Calculated properties

Q: What does RPBE on r2SCAN geometries give for Mn substituting for Ti in orthorhombic TiSi$_2$ [Cmcm, #63] (remark: not checked against measurements)?
A: The defect formation energy of dissolved Mn, chemical potentials fixed by bulk Mn and bulk Ti is 1.88 eV.

Task: estimate the PBEsol on r2SCAN geometries result for Ir substituting for Si in tetragonal WSi$_2$ [I4/mmm, #139] (remark: not checked against measurements; may not be converged with the cell's size).
Answer: defect formation energy of dissolved Ir, chemical potentials fixed by bulk Ir and bulk Si 2.76 eV

Task: estimate the RPBE on r2SCAN geometries result for Zn on Ta's site in Ta4N3 [I4/mmm] (vacancy-ordered rock-salt structure, the lowest of the inequivalent sites) (remark: not checked against measurements).
Answer: defect formation energy of dissolved Zn, chemical potentials fixed by bulk Zn and bulk Ta 1.62 eV

Q: What does PBEsol on r2SCAN geometries give for an extra gallium atom in compacted amorphous SiO$_2$ (defect charge +1, E$_F$ at mid-gap, mean over cells (lowest-energy site in each)) (remark: not checked against measurements; the glass is a bond-switching model)?
A: The insertion energy relative to bulk Ga is 0.97 eV and the solution energy with a gas-phase Ga atom as reference is -2.10 eV.

Q: What does r2SCAN+rVV10 on r2SCAN geometries give for interstitial Mo in amorphous La$_2$Si$_2$O$_7$ (defect charge +1, E$_F$ at mid-gap, mean over cells (lowest-energy site in each)) (remark: not checked against measurements; a learned potential made the glass)?
A: The insertion energy relative to bulk Mo is 2.56 eV and the solution energy with a gas-phase Mo atom as reference is -3.43 eV.

Task: estimate the PBEsol on r2SCAN geometries result for interstitial Rh in amorphous La$_2$Si$_2$O$_7$ (in the 0 charge state, mean over the most stable site of each cell) (remark: not checked against measurements; a learned potential made the glass).
Answer: insertion energy relative to bulk Rh 2.59 eV and solution energy with a gas-phase Rh atom as reference -4.09 eV

Q: What does optB86b-vdW on r2SCAN geometries give for interstitial Sn in hexagonal V$_2$AlC [P6$_3$/mmc, #194] (remark: not checked against measurements; it pushes an atom of Al off its site)?
A: The heat of solution of Sn from bulk tin is 3.96 eV.

Q: What does r2SCAN on r2SCAN+rVV10 geometries give for one H2O molecule in amorphous CaMgSi$_2$O$_6$ network (guest in the most stable position of one cell, its centre 1.84 Å from the nearest atom of the empty glass, nearest guest–host pair H–O at 1.55 Å) (remark: not checked against measurements; a learned potential made the glass; bonds of the glass change; for the intact gas, which may also react with the glass)?
A: The dissolution energy (referenced to the free gas, negative if favorable) is -1.20 eV.

Q: What does r2SCAN give for interstitial O in tetragonal Ta$_4$N$_5$ [I4/m, #87] (lowest-energy site, O coordinated by 3 Ta and 4 N, relative to gas-phase O$_2$) (remark: not checked against measurements)?
A: The solution energy without ZPE correction is 0.57 eV and the zero-point-corrected energy of solution ΔE$_{sol}$ is 0.64 eV.

Q: What does PBEsol on rescaled r2SCAN geometries give for O bound to the N vacancy in cubic WN [Pm$\bar{3}$m, #221] (relative to the defect-free crystal, O adjacent to 4 W, H$_2$O as O source and H$_2$ as by-product, pure N as reservoir for the removed N) (remark: not checked against measurements)?
A: The solution energy without ZPE correction is 0.62 eV and the heat of solution with the ZPE correction calculated in r2SCAN is 0.41 eV.

Task: estimate the HSE06 on r2SCAN geometries result for interstitial Ag in amorphous Si$_3$N$_4$ (defect charge +1, E$_F$ at mid-gap, mean over cells (lowest-energy site in each)) (remark: not checked against measurements; a learned potential made the glass; the guest binds to a flaw of the glass in some cells).
Answer: solution energy with a gas-phase Ag atom as reference -1.00 eV

Q: What does PBEsol on r2SCAN geometries give for K substituting for Mo in hexagonal MoP [P$\bar{6}$m2, #187] (Δμ$_i$ ≤ 0 and vacancy E$_f$ ≥ 0 as the only bounds on the rich limits, no limits from other compounds) (remark: not checked against measurements)?
A: The dissolution energy of K from bulk K (Mo-rich) is 5.41 eV and the dissolution energy of K from bulk K (P-rich) is 3.89 eV.